We ran DFT (r2SCAN) on the copper titanium telluride Cu₄TiTe₄ (#121) (+0.75% [110] uniaxial strain) and found that its lowest optical phonon at the zone centre (negative if imaginary) is 63.60 cm⁻¹, its mean electronic relative permittivity is 11.82 and its long-wavelength refractive index (mean over directions) is 3.439.
When RaAs₂O₆ (#162) is calculated with r2SCAN+D3(BJ), the calculated band gap is 4.07 eV.
When the calcium tin selenide CaSn₃Se₄ (#221) is calculated with PET-OMAD-S (machine-learned potential), the bulk modulus is 54 GPa.
We ran r2SCAN+D3(BJ) on ordered PtSe₁.₂Te₀.₈ (#156) (at p = 2 GPa) and found that its change in volume is -3.408 %.
When the magnesium selenide MgSe (#160) is calculated with DD-RSH-CAM, the calculated smallest direct gap is 4.298 eV. As measured, MgSe (zinc blende, F-43m) has a band gap of 4.05 eV (300 K).
When the potassium sodium phosphide KNa₂P (#59) (-0.75% (001) biaxial strain) is calculated with hybrid DFT (HSE06) (remark: without LO-TO splitting), the highest zone-center phonon is 238 cm-1.
When BiZn₂Ba₂SbF₂ (#99) is calculated with PET-MAD-S 1.6 (machine-learned potential) (remark: doubtful: the cell is unstable against strain in DFT), the bulk modulus is 39 GPa.
When HgZn₂Se₂Te (#8) is calculated with Stillinger-Weber (force field), the shear modulus (Hill average) is 23.02 GPa, the Young's modulus (Hill average) is 61.70 GPa, the Poisson's ratio (Hill average) is 0.340, the longitudinal speed of sound in a polycrystal is 3.801 km/s, the transverse speed of sound in a polycrystal is 1.870 km/s and the elastic Debye temperature is 211.2 K.
When MgAgInSn (Cm) is calculated with PBEsol+D3 (remark: doubtful: it includes the strain energy of another functional's geometry), the formation energy is -0.10 eV/atom.
When the platinum manganese selenide PtMnSe₄ (#10) is calculated with r2SCAN+rVV10 (remark: not the ground state), the mean distance from the Se site to its 3 nearest neighbours is 2.507 Å.
When intermetallic TaMoRu₄Pt₂ (#139) is calculated with hybrid DFT (HSE06), the lowest optical phonon at the zone centre (negative if imaginary) is -86.72 cm⁻¹.
When GaLu₃C₂F₄ (#8) is calculated with optB88-vdW, the electron effective mass is 1.08 m_e.
When intermetallic ScNb₃Zr₂ (#189) is calculated with r2SCAN+SOC, the volume is 20.7 Å³/atom.
We ran hybrid DFT (HSE06) on PbB₂ZrS₃O₃ (#1) and found that its volume is 17.9 Å³/atom.
We ran AM05 on the yttrium iron zinc carbide Y₂FeZnC (#123) (remark: without LO-TO splitting) and found that its highest zone-center phonon is 769 cm-1.
We ran AM05 on HfRb₂BrI₅ (#107) (remark: doubtful) and found that its hole mass (harmonic mean over directions) is 0.781 m_e.
We ran BEEF-vdW on the indium tin antimonide InSn₂Sb (#160) (remark: doubtful: it includes the strain energy of another functional's geometry) and found that its formation energy is 0.12 eV/atom.
When In4Sb3P (Cm) (+1% uniaxial strain along [001]) is calculated with SevenNet-l3i5 (machine-learned potential) (remark: without LO-TO splitting), the highest zone-center phonon is 281 cm-1.
We ran r2SCAN+D3(BJ) on RbHS (#63) (3 GPa, relaxed from Cmcm) and found that its volume is 20.9 Å³/atom.
We ran DFT (r2SCAN) on SnCaSeO₆ (#149) and found that its static dielectric constant is 9.9.
When monoclinic HfO2 (P21/c) (+3.38% shear strain between [001] and [010]) is calculated with DFT (r2SCAN), the calculated band gap is 4.61 eV. When unstrained HfO2 (monoclinic, P21/c) is measured, the band gap is 5.7 eV.
We ran PET-MAD-S 1.6 (machine-learned potential) on HfTi2Zr6Ag3 (Cmmm) (remark: doubtful: it relaxed to a cell whose proportions differ from the given one's by over 8%) and found that its formation energy is 0.00 eV/atom.
We ran DFT (PBEsol) on Al₃Sc₃PNO₆ (#8) and found that its hole mass (harmonic mean over directions) is 1.143 m_e and its highest zone-centre vibration of the computed cell is 701.5 cm⁻¹.
When WSnS₂Te₂ (#156) is calculated with r2SCAN+rVV10+SOC (remark: doubtful), the density of states within about 0.2 eV of the Fermi level is 0.353 states/eV per atom.
We ran hybrid DFT (HSE06) on CsAgH2I4 (I422) and found that its electron effective mass is 0.30 m_e.
When In3AlAs2Sb2 (Pmm2) (+3% uniaxial strain along [010]) is calculated with evGW@r2SCAN, the calculated band gap is 0.40 eV.
We ran DFT (PBEsol) on the calcium gold arsenide Ca₂AuAs (#225) and found that its formation energy is -0.96 eV/atom.
We ran r2SCAN+D3(BJ) on Ca₃SiO (#74) (+2% (001) biaxial strain) and found that its energy relative to the unstrained cell is 7.577 meV/atom and its mean in-plane stress, positive in tension is 2.886 GPa.
When ordered Mg₀.₅Zn₀.₅SiSb₁.₅P₀.₅ (#1) (+1.6% [001] uniaxial strain) is calculated with PBEsol+D3, the calculated smallest direct gap is 0.733 eV.
When intermetallic Ba₄Pt (#221) is calculated with DFT (PBEsol), the Drude plasma energy (mean over directions) is 2.723 eV, the resistivity times mean free path, ρλ (mean over directions) is 28.14 10⁻¹⁶ Ω m², the Poisson's ratio (Hill average) is 0.262, the longitudinal speed of sound in a polycrystal is 2.603 km/s, the transverse speed of sound in a polycrystal is 1.479 km/s and the elastic Debye temperature is 134.3 K.
We ran DFT (PBEsol) on intermetallic Ba₂Ni₂In (#166) (at p = 1 GPa) and found that its lowest optical phonon at the zone centre (negative if imaginary) is 34.12 cm⁻¹.
When Hf₂P₂Se (#164) is calculated with RPA@r2SCAN, the formation energy is -0.84 eV/atom.